Simulation summary

tetragonal IrNi2W in I4/mmm was studied in DFT (PBEsol), where its mean Fermi velocity equals 3.249 10⁵ m/s, its shear modulus (Hill average) equals 124.6 GPa, its Young's modulus (Hill average) equals 328.6 GPa, its elastic constant C11 equals 441.3 GPa, its elastic constant C12 equals 274.9 GPa and its elastic constant C13 equals 233.0 GPa.
Within DFT (r2SCAN), MnPtPd2 in P4/mmm (remark: doubtful) is found to have a mean Fermi velocity of 3.913 10⁵ m/s.
tetragonal CoMo2Rh in P4/mmm was studied in DFT (PBEsol), where its mean Fermi velocity equals 5.127 10⁵ m/s, its shear modulus (Hill average) equals 144.6 GPa, its Young's modulus (Hill average) equals 371.9 GPa, its elastic constant C11 equals 560.2 GPa, its elastic constant C12 equals 112.9 GPa and its elastic constant C13 equals 198.7 GPa.
tetragonal PdSc2Zr in P4/mmm (biaxially strained by -0.5% in the (001) plane) was studied in DFT (PBEsol), where its mean Fermi velocity equals 3.005 10⁵ m/s, its energy relative to the unstrained cell equals 0.357 meV/atom and its mean in-plane stress, positive in tension equals -0.689 GPa.
Within DFT (r2SCAN), tetragonal Hf2ReRh in P4/mmm (remark: doubtful) is found to have a mean Fermi velocity of 4.872 10⁵ m/s.
Within hybrid DFT (HSE06), cubic AuSbSn in F-43m is found to have a mean Fermi velocity of 7.267 10⁵ m/s.
cubic scandium monobismuthide in Pm-3m was studied in DFT (PBEsol) (remark: doubtful), where its mean Fermi velocity equals 3.023 10⁵ m/s.
hexagonal hafnium(III) nitride in P63/mmc (ε = -2.25% along [0001], all other strain components zero) was studied in DFT (LDA) (remark: doubtful), where its mean Fermi velocity equals 5.047 10⁵ m/s.
Within DFT (PBEsol), cubic IrPd3 in Pm-3m (remark: doubtful) is found to have a mean Fermi velocity of 3.226 10⁵ m/s.
orthorhombic trinickel aluminide in Cmmm was studied in MS-B86bl (remark: doubtful), where its mean Fermi velocity equals 2.514 10⁵ m/s.
cubic GaMn2Re in Fm-3m was studied in AM05, where its mean Fermi velocity equals 2.568 10⁵ m/s, its shear modulus (Hill average) equals 118.1 GPa, its Young's modulus (Hill average) equals 311.8 GPa, its elastic constant C11 equals 414.6 GPa, its elastic constant C12 equals 224.6 GPa and its elastic constant C44 equals 136.7 GPa.
tetragonal Ni2PtTi in P4/mmm (biaxially strained by -1.5% in the (001) plane) was studied in optB88-vdW, where its mean Fermi velocity equals 2.758 10⁵ m/s.
Within DFT (PBEsol), awaruite (FeNi3) (biaxially strained by +4.5% in the (111) plane) (remark: doubtful) is found to have a mean Fermi velocity of 3.038 10⁵ m/s.
hexagonal Bi2In in P6/mmm (ε = +1.6% along [1-100], all other strain components zero) was studied in DFT (r2SCAN) (remark: doubtful), where its mean Fermi velocity equals 10.64 10⁵ m/s.
Within DFT (PBEsol), B2 AlPt in Pm-3m is found to have a mean Fermi velocity of 10.06 10⁵ m/s.
orthorhombic AsBaClPb in Pmm2 (using the BaPbPCl cell parameters) was studied in BEEF-vdW (remark: doubtful), where its mean Fermi velocity equals 3.018 10⁵ m/s.
Within DFT (r2SCAN), tetragonal Lu2SiZn in P4/mmm is found to have a mean Fermi velocity of 4.933 10⁵ m/s.
Nb3Al in P4/mmm was studied in r²SCAN-L (remark: doubtful), where its mean Fermi velocity equals 3.331 10⁵ m/s.
Within hybrid DFT (HSE06), L10 AuCu (ε = +1.6% along [110], all other strain components zero) (remark: doubtful) is found to have a mean Fermi velocity of 11.02 10⁵ m/s.
rhombohedral CGaHf2 in R3m (at p = 8 GPa) was studied in DFT (r2SCAN), where its mean Fermi velocity equals 6.310 10⁵ m/s.
cubic GeIn2 in Fm-3m was studied in WC, where its mean Fermi velocity equals 9.069 10⁵ m/s.
tetragonal lanthanum monobismuthide in P4/mmm (using the LaSb cell parameters) was studied in hybrid DFT (HSE06) (remark: doubtful), where its mean Fermi velocity equals 2.718 10⁵ m/s.
Within DFT (PBEsol), hexagonal mercury(II) selenide in P63/mmc is found to have a mean Fermi velocity of 2.602 10⁵ m/s.
Within r²SCAN+D4, orthorhombic CdGa3 in Cmmm (remark: doubtful) is found to have a mean Fermi velocity of 12.05 10⁵ m/s.
Within DFT (PBEsol), orthorhombic iron rhodium in Pmma (remark: not the ground state; doubtful) is found to have a mean Fermi velocity of 2.391 10⁵ m/s.
Within DFT (r2SCAN), tetragonal CdCrRh2 in P4/mmm is found to have a mean Fermi velocity of 4.154 10⁵ m/s, a Poisson's ratio (Hill average) of 0.302, a longitudinal speed of sound in a polycrystal of 5.438 km/s, a transverse speed of sound in a polycrystal of 2.898 km/s and an elastic Debye temperature of 396.2 K.
tetragonal NNiZn in P4/mmm (using the MgNiN cell parameters) was studied in DFT (LDA), where its mean Fermi velocity equals 2.783 10⁵ m/s and its largest spin moment on one atom equals 0.000 μB.
Within DFT (r2SCAN), rhombohedral CoGeSr2 in R3m ([0001] axis strained uniaxially by -2%) (remark: doubtful) is found to have a mean Fermi velocity of 2.893 10⁵ m/s.
Within DFT (PBEsol), YBi in Pm-3m (on the lattice of ScBi) (remark: doubtful) is found to have a mean Fermi velocity of 3.619 10⁵ m/s.
Within AM05, cubic GaSn3 in Pm-3m (using the Cu3Ga cell parameters) (remark: doubtful) is found to have a mean Fermi velocity of 14.20 10⁵ m/s.
Cu3Au-type Ni3Sn was studied in OFR2, where its mean Fermi velocity equals 1.477 10⁵ m/s.
tetragonal Ag2AuNi in P4/mmm (at p = 6 GPa) was studied in hybrid DFT (HSE06), where its mean Fermi velocity equals 8.021 10⁵ m/s.